First-principles data

compound & space group & system & theory & calculated VBM–CBM gap [eV] \\
\hline
Hf1 Nb11 (010) surface & Cmmm & 7.0 Å film & HSE06 hybrid DFT & 0.0 \\
Ca2 Hf3 Ir4 Zr1 & C222 & - & DFT (PBEsol) & 0.0 \\
As1 Na1 Te2 Zr2 (11-20) surface & R-3m & 5.9 Å film & HSE06 hybrid DFT & 0.0 \\
Al5 Co4 Cu1 (101) surface & P4/mmm & 11.1 Å film & HSE12s & 0.0 \\
Pd2S3 & Pmmn & sheet, 2 layers & HSE06+D3 & 1.3 \\
Bi1 Cd1 O3 & R3 & - & HSE06 hybrid DFT & 1.9 \\
half-Heusler HfRuSb (110) surface & - & 4.4 Å film & DFT (PBEsol) & 0.0 \\
Ga1 N6 Sc3 Y2 (100) surface & C2/m & 6.9 Å film & HISS & 2.4 \\